Calculated properties

1. bare β-Si3N4(0001), band of the antisymmetric C-H stretch of CH3 bonded to N (the highest in wavenumber of 3 such; one mode per cell) at the reacting site after the step SiMe3(NMe2) → SiMe3* + NMe2*, 1.5 nm² cell: DFT (PBEsol) (remark: such values missed their lab check in r2SCAN+rVV10; the product may have lower forms) harmonic frequency 3072 cm^-1
2. low-cristobalite SiO2(101) (single-silanol coverage: 4.9 nm⁻²), band of the wag of CH2 bonded to two C (mixed with the bend of CH bonded to two C and Ir; C-C stretch of CH2 bonded to two C; the higher in wavenumber of 2 such; one mode per cell) at the reacting site after the step O-H* + Ir(MeCp)(chd) → O-Ir(chd)* + MeCpH (chd = 1,3-cyclohexadiene), cell area 1.6 nm²: r²SCAN+rVV10 (remark: such values missed their lab check in r2SCAN+rVV10; the product may have lower forms) harmonic frequency 1351 cm^-1, harmonic frequency of the deuterated isotopologue (D replacing H) 1170 cm^-1
3. bare amorphous InGaZnO4, loss peak (mostly the symmetric C-H stretch of CH3 bonded to Ga) in the infrared difference spectrum (after less before, reacting groups only, field normal to the surface, 20 cm-1 line width) of the step AlMe2* → AlMe* + Me* (earlier: AlMe3 monomer dissociates at its bond to Me), 1.2 nm² cell: r²SCAN+rVV10 (remark: such values missed their lab check in r2SCAN+rVV10; one small patch, and a learned potential made the glass; the product may have lower forms) harmonic frequency 3028 cm^-1
4. clean Mo(110) surface, band of the scissor of CH2 bonded to C and two Mo (one mode per cell) at the reacting site after the step Et* → CH2=CH2* + H* (earlier: Et is adsorbed alone), cell area 1.1 nm²: DFT (PBEsol) (remark: such values missed their lab check in r2SCAN+rVV10; the product may have lower forms) harmonic frequency 1336 cm^-1
5. Si(100)-(2×1) with the dangling bond of each dimer atom saturated by H, band of the C-C stretch of CH bonded to two C and Ru (mixed with the bend of CH bonded to two C and Ru; the 2nd highest in wavenumber of 3 such; one mode per cell) at the reacting site after the step Si-H* + Ru(EtCp)(dmpd) → Si-Ru(EtCp)* + Hdmpd (dmpd = 2,4-dimethylpentadienyl), cell area 1.2 nm²: r²SCAN+rVV10 (remark: the product may have lower forms) harmonic frequency 1423 cm^-1
6. (2×2)-O/Ru(0001), 0.25 ML in hcp hollow sites, band of the symmetric C-H stretch of CH3 bonded to C (one mode per cell) at the reacting site after the step Pt(MeCp)Me3 → Pt(MeCp)Me2* + Me*, cell area 1.0 nm²: r²SCAN+rVV10 (remark: such values missed their lab check in r2SCAN+rVV10; the product may have lower forms) harmonic frequency 3019 cm^-1, anharmonic frequency (Morse estimate) 2891 cm^-1, harmonic frequency of the deuterated isotopologue (D replacing H) 2171 cm^-1
7. rhombohedral LaAlO3, N–Sr defect pair (N_O–Sr_La), charge +2, C1 symmetry, local vibrational mode: the highest of 3 found about its light atoms: HSE06 at r²SCAN's lattice (remark: its lab check passed, but had no case like this) harmonic vibrational frequency 965 cm^-1
8. ferroelectric orthorhombic HfO2, C–Sc defect pair (C_O–Sc_Hf), charge +2, at a 3-fold site of O, C1 symmetry, local vibrational mode: the highest of 2: RPBE at r²SCAN's lattice (remark: its lab check passed, but had no case like this) harmonic vibrational frequency 1055 cm^-1
9. hydroxylated α-Al2O3(0001), with 15.3 bridging OH per nm², band of the twist of CH2 bonded to two C (the lower in wavenumber of 2 such; one mode per cell) at the reacting site after the step Ru(chd)(CO)3 → Ru(chd)(CO)2* + CO (chd = 1,3-cyclohexadiene), 1.4 nm² cell: r²SCAN+rVV10 (remark: such values missed their lab check in r2SCAN+rVV10; the product may have lower forms) harmonic frequency 1206 cm^-1, harmonic frequency of the deuterated isotopologue (D replacing H) 926 cm^-1
10. bare p(2x2) Ge(100) slab with buckled Ge–Ge dimers, band of the C-H stretch of CH3 bonded to N (the 3rd highest in wavenumber of 3 such; one mode per cell) at the reacting site after the step Hf(NMe2)4 → Hf(NMe2)3* + NMe2*, cell area 1.3 nm²: DFT (PBEsol) (remark: another conformer than in r2SCAN+rVV10; the product may have lower forms) harmonic frequency 2822 cm^-1
11. clean Ir(111) surface, band of the up-and-down vibration of H bonded to three Ir (one mode per cell) at the reacting site after the step Ru(EtCp)2 → C14H17Ru* + H* (Ru(EtCp)2 dissociates at a C-H bond of an ethyl's CH3), cell area 1.0 nm²: r²SCAN+rVV10 (remark: such values missed their lab check in r2SCAN+rVV10; the product may have lower forms) harmonic frequency 1184 cm^-1, harmonic frequency of the deuterated isotopologue (D replacing H) 838 cm^-1
12. monoclinic ZrO2 (P21/c), Si on Zr's site next to interstitial O, charge -2, at a 3-fold site of O, C1 symmetry, local vibrational mode: the highest of 3, mainly a stretch of O-Si: r2SCAN meta-GGA (remark: its lab check passed, but had no case like this) harmonic vibrational frequency 966 cm^-1, harmonic frequency calculated in the 72-atom host supercell with one k-point 991 cm^-1, harmonic vibrational frequency with silicon-30 substituted for the defect's silicon-28 atom 960 cm^-1, harmonic LVM frequency with one ¹⁶O located 1.63 Å from the defect Si replaced by ¹⁸O 934 cm^-1